DFT results

We ran HSE06 on tetragonal Ba2Cu2MnO2Se2 (I4/mmm, no. 139) and found that its formation energy is -1.65 eV per atom.

When hexagonal Zr2Ga (P63/mmc, no. 194) is calculated with r²SCAN, the density is 6.993 g/cm³, the mean distance to the nearest neighbour is 2.846 Å, the lattice constant a is 4.861 Å, the lattice constant c is 5.853 Å and the mean distance from the Ga site to its 11 nearest neighbours is 3.024 Å.